Calculated properties

When a freestanding [2-1-10]-oriented nanowire, 1.21 nm in diameter, of Ru in P6₃/mmc, No. 194 (23 atoms per repeat) is calculated with RPBE on rescaled r2SCAN geometries (remark: functionals differ widely on its moments; its moments gain little, and may vanish with more k-points), the max. site magnetic moment is 0.00 μ_B.

When a C atom (bonded to 2 H, and to 3 Cu of the surface) of intact adsorbed CH2 on adsorbate-free Cu(111) (coverage 1.14 per nm²) is calculated with r2SCAN on r2SCAN+rVV10 geometries, the ground-state Bader charge of C is -0.54 e, the C Bader charge (core-hole state, incl. hole charge) is -1.24 e and the screening electrons gained by the adsorbate with the core hole (Bader count, which overstates charge transfer) is 0.97.

When atomic iodine adsorbed on the Si-terminated (112) surface of tetragonal MoSi₂ with 16.9 preadsorbed silicon atoms per nm² (1.24 nm² cell) is calculated with rev-vdW-DF2 (remark: the surface itself rearranges; the layer rearranges into a lower form than its reference; the layer has a lower arrangement that the search missed), the d_min(I–Si), adsorbate I to surface Si is 2.53 angstrom.

We ran DFT (r2SCAN) on the 12 O atoms (those within 4 Å of the defect) at an O vacancy (charge 0; the missing O was bonded to 3 In and 1 Zn; nearest metals In at 1.7 Å, Zn at 2.0 Å, In at 2.5 Å, In at 2.9 Å and In at 2.9 Å) in low-density amorphous InGaZnO₄ (5.53 g/cm³) (remark: not checked against measurements; a learned potential made the glass) and found that its average initial-state O 1s core-level binding energy shift relative to the same atoms in the defect-free structure is 0.01 eV.